Compound, Symmetry, System, Theory, Remark, Result
"thermal-mode ALD Mo on Mo(111) (precursor: MoF₆, co-reactant: CH₃OH)", -, "doses: 10 Pa for 2 s then 100 Pa for 10 s, with 5 s purges", a mean-field microkinetic model on optB88-vdW//rev-vdW-DF2 (worse than guessing on published processes), "this model missed its lab check; saturation is unsure, as dense layers rebuild the surface; etching, with solid C favoured; that may be false, as this functional puts deposition too far uphill", net Mo growth per cycle at 300 °C -0.55 atoms/nm²
otherwise clean AlAs(001)-c(4×4)β, -, "reaction H* → H(g) (desorption of a radical) at a surface As atom, a neighbouring As bears nothing, the dimer is the middle one of its block, 1.28 nm² cell", r²SCAN+rVV10, not checked against measurements; includes a rearrangement of the surface; the surface rearranged as it relaxed, reaction energy for desorption 1.77 eV
splitting of Ru(CO)₅* into Ru(CO)₄* and CO* on the aluminum-terminated (100) face of RuAl already carrying 22.3 adsorbed ruthenium atoms per square nanometer, -, slab cell with a surface area of 1.61 nm², harmonic transition-state theory on rev-vdW-DF2, "this method missed its lab check on clean surfaces' barriers; the program warned about an electronic state; an adsorbed state may be short-lived; it may split as it lands; the search may have missed a lower arrangement of the layer; no saddle was found on the path; may be too fast, as any rise to the separated fragments isn't counted", log₁₀ of the forward rate constant k_f (s⁻¹) at 200 °C 11.5; log₁₀ of the forward rate constant k_f (s⁻¹) at 300 °C 11.8; log₁₀ of the forward rate constant k_f (s⁻¹) at 400 °C 12.0
TiB₂, P6/mmm, "vanadium diffusing by the vacancy mechanism, occupying the Ti lattice site, associated with a missing Ti atom", RPBE on r²SCAN geometries, not checked against measurements; activation energies built on it missed their lab check, "migration barrier within the (001) plane 5.87 eV; upper bound on the barrier to 3D long-range migration, E_m 8.37 eV; peak energy of the highest impurity–vacancy exchange step, measured from the most strongly bound impurity–vacancy pair 5.87 eV"
"bare Si(100), with buckled dimers (p(2×2))", -, "N atom (bonded to H, C and Si, and to Si of the surface) of intact adsorbed SiH2(NHtBu)2, coverage 0.42 per nm²", r²SCAN ΔSCF on r²SCAN+rVV10 geometries, "its lab check passed, but had no case like this; at best metastable, as a reacted form is lower", "N 1s binding energy (referenced to the vacuum level of the adsorbate-free surface, calibrated to one measured line) 404.69 eV"
bilayer of PtSSe (S-Pt-Se from the bottom) in AbC AbC stacking, -, "site order: bottom to top, uppercase = anion", optB86b-vdW, not checked against measurements, "out-of-plane potential difference (top minus bottom, in vacuum) 1112.8 mV; frequency of the shearing vibration between rigid layers 27.5 cm^-1; interlayer breathing mode frequency in the rigid-layer approximation 26.2 cm^-1"
[Cu(C₅HF₆O₂)(H₂O)₄]⁺(aq), -, "octahedral, doublet, ligand bound by 2 carbonyl O; ligand, in any protonation state: hexafluoroacetylacetonate", ωB97M-V/SMD//B3LYP-D4 with no outer waters, -, Cu IAO atomic charge 1.45 e; intrinsic atomic orbital charge on the hexafluoroacetylacetonate ligand -0.72 e; mean q_IAO per H₂O ligand 0.07 e; IAO charge on the most positive H 0.441 e; electron spin population at the copper centre 0.78
HfH(NH₂)(a) → Hf(NH₂)(a) + H(a) on HfN(100)-Hf/N, -, -, rev-vdW-DF2, this method missed its lab check, "forward barrier E_a,fwd, referenced to the adsorbed reactant 1.29 eV"
bare La₂O₃(0001) in its hexagonal polymorph, -, "ordered monolayer of the sulfonic acid C12H26O3S (R-SO3H → RSO3* + H*, R = dodecyl, H* on a surface anion), 2.99 molecules/nm², 2 per cell", BEEF-vdW on rev-vdW-DF2 geometries, this kind of calculation missed its lab check; such changes were mostly too negative; includes a rearrangement of the surface, "work function shift ΔΦ on coating (vacuum-level step, excluding band bending) -0.58 eV"
As on Si's site near the interface of pseudomorphic Si0.75Ge0.25 on Si(001), -, "2.0 Å into the Si from interface 1, at a site bonded to 4 Si, Fermi level at the VBM of Si0.75Ge0.25, against grey As and Si", r²SCAN, one site in one model; not checked against measurements, formation energy of the +1 charge state 0.01 eV
F_N near the Al₂O₃/GaN(0001) interface, -, "4.7 Å inside GaN from interface 1, Al₂O₃/GaN on the (0001) Ga face", HSE, one site in one model; a metastable level; this method missed its lab check, energy of the +2/+1 transition level relative to the valence-band edge of GaN 2.77 eV; energy of the +1/0 transition level relative to the valence-band edge of GaN 2.41 eV
amorphous Ga-Zn mixed oxide with a molar Ga-to-Zn ratio of 5:1, -, "O atom (bonded to 3 Ga; 2.97 Å from the defect) at an O vacancy (charge +2; the missing O was bonded to 3 Ga; nearest metals Ga at 1.9 Å, Ga at 2.6 Å, Ga at 2.8 Å, Ga at 3.0 Å and Ga at 3.0 Å)", HSE06 on r²SCAN geometries, such values missed their lab check; a learned potential made the glass; includes a lasting rearrangement of the glass, NQCC C_Q for ¹⁷O 5.24 MHz
amorphous In-Zn oxide (In:Zn = 5:1), -, "O atom (bonded to 3 In and 1 Zn; to 2 In and 1 Zn without the defect; 2.93 Å from the defect) at interstitial H (charge -1; as a hydroxyl; nearest metals Zn at 2.4 Å, In at 2.6 Å, In at 2.9 Å, In at 3.0 Å and In at 3.0 Å)", r²SCAN, "such values missed their lab check; a learned potential made the glass; the structure isn't a minimum in HSE06; it may ionize in a larger cell; metals trap two of the electrons, and in HSE06 such forms are almost never as stable as charge +1; includes a lasting rearrangement of the glass", NQCC C_Q for ¹⁷O 1.91 MHz; electric-field-gradient (EFG) asymmetry η 0.39
Cu diffusion along the symmetric tilt grain boundary of hcp Ru with boundary plane (101̄1) and tilt axis [12̄10], -, -, r²SCAN, this method missed its lab check, ΔE_sub of Cu relative to the most stable Cu state there 0.00 eV; relative stability of the Cu_Ru–V_Ru pair (energy above the most stable Cu state there) 1.98 eV
Ruddlesden-Popper form of Sr₄Zr₃O₁₀, -, "coherent (001) film at +2% biaxial strain, one P21/c domain, ideal R-P cell axes chosen so that a ≤ b, 0 K, strain held constant", r²SCAN+rVV10 with PBEsol's Born charges and ε∞, not checked against measurements; the Ruddlesden-Popper cell can't hold tilts that may lower it, lowest principal value of the static dielectric constant κ 19.5; middle eigenvalue of ε_static 34.1; ε_static (largest eigenvalue) 60.3
beta-Ga₂O₃, C2/m, "Li_Ga, charge 0, spin 1, on the Ga site with 4 O at a mean 1.84 Å, about C1 symmetry, nucleus: O with 3 Ga at 1.85 to 1.93 Å, 2.72 Å from the atom with the most spin", HSE, -, spin-up minus spin-down p occupation in the atom's PAW sphere 0.037 electrons
dissociation of adsorbed Ir(acac)3 into Ir(CH₃C(O)CC(CH₃)O)(acac)2* and H* over Ir(211) at a precoverage of 5.5 H atoms per nm², -, "1.82 nm² cell, acac: acetylacetonate", optB88-vdW//rev-vdW-DF2, the same calculation in rev-vdW-DF2 missed its lab check on clean surfaces' barriers, "forward barrier E_a,fwd, referenced to the adsorbed reactant 1.05 eV; transition-state energy relative to that on the clean surface, both referenced to the gas phase 1.58 eV"
CH3CH2CH2CH2 adsorbed on Rh(100), -, -, rev-vdW-DF2, -, net charge of the adsorbed species by Bader analysis -0.07 e; ΔΦ upon adsorption (1 adsorbate per 1.16 nm²) -0.57 eV; upper end of the adsorbate's harmonic vibrational spectrum 3011 cm^-1
"hydroxylated α-Al2O3(0001), with 15.3 bridging OH per nm²", -, "band of the O-H stretch of OH bonded to two Al (one mode per cell) at the reacting site after the step O-H* + Ru(EtCp)2 → O-Ru(EtCp)* + EtCpH, 1.4 nm² cell", r²SCAN+rVV10, the product may have lower forms, average length of the bonds undergoing the stretching vibration 0.961 Å; bond-projected interatomic force constant in Cartesian coordinates 49.3 eV/Å²
low-density non-crystalline InGaZnO₄ (mass density 4.75 g/cm³), -, "O atom (neighbours Ga at 1.86 Å (which has 4 O), Zn at 2.00 Å (3 O), Zn at 2.06 Å (4 O), In at 2.32 Å (6 O)), pristine, quenched model 8, 1 eV broadening, energies calibrated against the measured ZnO peak", r²SCAN with half a core hole, such values missed their lab check; a learned potential made the glass, oxygen K-edge XAS onset (0.25 Mb cross-section threshold) 532.06 eV; O K-edge XAS centroid (528–548 eV) 538.87 eV; photon energy at the only peak of the oxygen K-edge X-ray absorption spectrum 538.2 eV
gas-phase adduct of CoCl₂ with SiH₂Cl₂ preceding oxidative addition to form CoH(SiHCl₂)Cl₂, -, multiplicity = 4, PBE0-D3(BJ)//ωB97X-D3(BJ), not checked against measurements, relative enthalpy at 298 K (vs. separated reactants) -40.7 kJ/mol
amorphous InGaZnO_x (In/Ga/Zn molar ratio 1/4/1), -, "Ga atom (bonded to 5 O; 3.70 Å from the defect) at an O vacancy with one H 3.1 Å away (charge -1; as H on metal; the missing O was bonded to 3 Ga; the metals nearest to the vacant site are Ga at 1.6 Å, Ga at 2.3 Å, Ga at 2.6 Å, Ga at 3.0 Å and Zn at 3.2 Å)", LAK on r²SCAN geometries, "such values missed their lab check; a learned potential made the glass; it may ionize in a larger cell; metals trap two of the electrons, and in HSE06 such forms are almost never as stable as charge +1; includes a lasting rearrangement of the glass", ⁷¹Ga quadrupole coupling constant (C_Q) 14.2 MHz
monolayer MgCl₂ sliding on monolayer PtSe₂ from the antiparallel AbC AcB to the antiparallel AbC BaC configuration, -, "registry given bottom first, anions in caps, strained to a shared lattice constant a", optB86b-vdW, not checked against measurements; sensitive to the choice of valence shells, "E_b in AbC BaC stacking 16.82 meV Å⁻²; energy barrier for layer sliding, leaving AbC BaC stacking 12.49 meV per unit cell; sliding energy barrier per unit area, starting from AbC BaC stacking 1.065 meV Å⁻²; energy barrier for layer sliding, leaving AbC AcB stacking 11.21 meV per unit cell; interlayer shear strength τ_s out of AbC BaC stacking 245 MPa"
first transition state in the aqueous cleavage of the Ti-N bond of TiF3-NHTi(OH)3 (a cluster model of the oxidised surface of a nitride of Ti) by HF2⁻, -, "3 further explicit waters, etchant at 1 mol/L, a path on which the metal first binds the new group; at this point: Ti-F forms and H transfer", B3LYP-D4/C-PCM, -, Ti–N_LG distance (LG: leaving group) 2.179 Å; magnitude of the imaginary vibrational frequency 159 cm^-1; Ti-F distance (forming bond) 2.309 Å; attack angle relative to the bond to the leaving group 110 °